DFT results

With PBEsol+SOC, we obtain for a Ba-on-K substitution (Ba_K) (12-fold site) in K3CrO8 (#121) (1 out of 6) a cell spin magnetic moment of 2.994 μB, a largest local spin magnetic moment μ_spin of 1.510 μB and a maximum absolute local orbital moment of 0.041 μB.

Calculations on Ga7AlSe7S (#156) with DD-PBE0 yield a calculated maximum bandgap in the neighbourhood of the Fermi energy of 1.844 eV and a calculated E_LUMO − E_HOMO of 1.844 eV.

With SCAN, we obtain for Al5PSb2As2 (#8) (remark: doubtful: it includes the strain energy of another functional's geometry) an E_form of -0.43 eV/atom.

With PBEsol, we obtain for the (1 0 0) face of TaRuCo2 (#139) (film 9.2 angstroms in thickness) an average nearest-neighbor distance of 2.518 Å, a z_max − z_min of the slab's atomic positions of 7.350 Å and a closest atom–atom distance of 2.477 Å.

With OFR2, we obtain for a Pd-on-Ir substitution (Pd_Ir) (site 1 of 3) in Ru5Ir3AgCu (#156) (dopant: Pd, 16.7%) a density of states within about 0.4 eV of the Fermi energy of 1.036 states/eV per atom, a spin polarisation in the vicinity of the Fermi level of 0.69 %, a cell spin magnetic moment of 1.504 μB and a largest local spin magnetic moment μ_spin of 0.716 μB.

Calculations on Ag7Cu2 (#12) with EAM (force field) yield a VRH shear modulus G of 30.44 GPa, a Young's modulus (Voigt–Reuss–Hill average) of 83.61 GPa, an isotropic Poisson ratio (VRH) of 0.373, a polycrystalline longitudinal sound velocity of 3.865 km s⁻¹, a S-wave velocity of the polycrystalline material of 1.737 km s⁻¹ and a Debye temperature (elastic) of 230.8 K.

Calculations on a Se-on-Te substitution (Se_Te) in CsAlTe2 (#15) (1 out of 24) with AM05 yield a calculated maximum bandgap in the neighbourhood of the Fermi energy of 2.128 eV and a calculated E_LUMO − E_HOMO of 2.128 eV.

Calculations on a N-on-P substitution (N_P) (site 3 of 3) in Ga8P6AsSb (#38) (dopant: N, 16.7%) with N12-SX yield a calculated maximum bandgap in the neighbourhood of the Fermi energy of 0.259 eV and a calculated E_LUMO − E_HOMO of 0.259 eV.